Simulation summary

| Compound | Space group | System | Method | Remark | Result |
|---|---|---|---|---|---|
| N on O's site in amorphous In-Ga-Zn oxide (In:Ga:Zn = 2:3:1) | - | at an O site originally bonded to Ga at 1.91 Å, Zn at 1.95 Å, Zn at 1.98 Å, In at 2.20 Å | HSE06 | a learned potential made the glass; not checked against measurements, and a related check on crystals missed; the RPA puts such levels lower in energy; one site in one model; includes a lasting rearrangement of the glass | Ec − ε(+/-) 1.09 eV |
| gas-phase dissociation InH2(NEtMe) → InH2 + NEtMe | - | - | ωB97M-V//ωB97X-D3(BJ) | not checked against measurements | bond cleavage energy at 0 K 2.67 eV |
| freestanding Al₂O₃ thin film with (001) surfaces and 2 cation layers derived from the bulk θ structure (C2/m) | - | indexed on a 11.8 × 2.9 × 5.6 Å cell, bare | r²SCAN+rVV10 | not checked against measurements; the film left that phase as it relaxed, and what it became depends on the search | excess normal force per unit width per face along the 2.90 Å cell edge (positive in tension) -2.54 N/m; half the slab's total excess 2D stress perpendicular to the 2.90 Å lattice vector (tensile positive) 5.23 N/m; abs. excess shear stress (per face, along the 2.90 Å cell axis) 0.00 N/m |
| e + IrCl(CO) → Cl + Ir(CO)+ + 2e (dissociative ionization, gas phase) | - | - | PBE0-D3(BJ)//ωB97X-D3(BJ) | not checked against measurements | thermochemical threshold Eth(0 K) 12.07 eV |
| methylated amorphous SiO2 (a model of SiOCH), with 2.8 Si-CH3 and 1.4 OH per nm² | - | reaction O-H* + Ru(EtCp)(dmpd) → O-Ru(EtCp)* + Hdmpd (Ru(EtCp)(dmpd) = (2,4-dimethylpentadienyl)(ethylcyclopentadienyl)ruthenium) at a full inhibitor layer of acetic acid (bound by AcOH + OH* → C2H3O2* + H2O; 0.7 per nm²), 1.45 nm² cell | rev-vdW-DF2//r²SCAN+rVV10 | not checked against measurements; one patch of a glass that a learned potential made; the slab may have a lower form | reaction energy from the separated reactants to the adsorbed products 0.35 eV; ΔEr for non-interacting reactants going to non-interacting products 1.77 eV |
| wurtzite ZnO | P63mc | interstitial H next to interstitial H, charge 0, atom: Zn with 4 O at 1.94 to 2.02 Å, 2.0 Å from the defect | r²SCAN ΔSCF | such values missed their lab check, which had only other elements | ΔBE(Zn 2p) vs. defect-free bulk 0.16 eV; Zn 2p initial-state CLS vs. defect-free bulk 0.18 eV; screening contribution to the Zn 2p binding-energy shift with respect to the pristine crystal -0.02 eV |
| abstraction reaction SiH₃N(CH₃)₂ + NH₂ → SiH₂N(CH₃)₂ + NH₃ in the gas phase | - | - | transition-state theory with Eckart tunneling on CCSD(T)//ωB97X-D3(BJ) | this method's rates of abstraction were about tenfold off measurements | log₁₀ of the second-order rate constant (cm³ molecule⁻¹ s⁻¹) in the infinite-pressure limit at 100 °C -15.6; log₁₀ of the second-order rate constant (cm³ molecule⁻¹ s⁻¹) in the infinite-pressure limit at 200 °C -15.0; log₁₀ of the second-order rate constant (cm³ molecule⁻¹ s⁻¹) in the infinite-pressure limit at 300 °C -14.7; log₁₀ of the second-order rate constant (cm³ molecule⁻¹ s⁻¹) in the infinite-pressure limit at 400 °C -14.4 |
| Ti(C₆H₆)₂/C54-TiSi₂(111) (Si-terminated, Si precoverage 17.6 nm⁻²) | - | 1.82 nm² cell | optB88-vdW//rev-vdW-DF2 | the same calculation in rev-vdW-DF2 missed its lab check on clean surfaces; the layer is metastable | Ead (negative = bound) -1.41 eV; E_ads − E_ads(clean surface), positive if weaker -0.25 eV |